Calculated properties

Q: What does PBEsol give for LuTaN₂O in No. 46 (at the lattice parameters of LaTaN₂O) (remark: without LO-TO splitting)?
A: The highest Γ-point phonon frequency is 822 cm⁻¹.

Q: What does HISS give for InZrCu4 in F-43m (remark: without LO-TO splitting)?
A: The highest Γ-point phonon frequency is 295 cm⁻¹.

Q: What does PBEsol give for MgYPt₄ in No. 216 (remark: without LO-TO splitting)?
A: The highest Γ-point phonon frequency is 254 cm⁻¹.

Q: What does MACE-MPA-0 (machine-learned potential) give for TiMn₂Ga in No. 225 (at the lattice parameters of WMn₂Ga) (remark: without LO-TO splitting)?
A: The highest Γ-point phonon frequency is 258 cm⁻¹.

Q: What does r2SCAN give for ZrAuAl in No. 194 (-1.5% [11-20] uniaxial strain) (remark: without LO-TO splitting)?
A: The highest Γ-point phonon frequency is 342 cm⁻¹.

Q: What does PET-OMat-S (machine-learned potential) give for LaAgCdP₂ in No. 156 (remark: without LO-TO splitting)?
A: The highest Γ-point phonon frequency is 268 cm⁻¹.

Task: estimate the PET-OMAD-S (machine-learned potential) result for BaRh2In in R-3m (remark: without LO-TO splitting).
Answer: highest Γ-point phonon frequency 217 cm⁻¹

Q: What does WC give for CuIn₂AsSe₂ in No. 119 (remark: without LO-TO splitting)?
A: The highest Γ-point phonon frequency is 222 cm⁻¹.